Calculated properties

Q: What does revTPSS give for NiIrCoSi₆ (P3m1, no. 156)?
A: The electronic density of states near the Fermi level (within about 0.2 eV) is 0.240 states/eV per atom.

Q: What does LDA give for ordered PdNiGe₀.₅Si₁.₅ (Pm, no. 6) (+4.5% [010]/[100] shear strain)?
A: The electronic density of states near the Fermi level (within about 0.2 eV) is 0.300 states/eV per atom.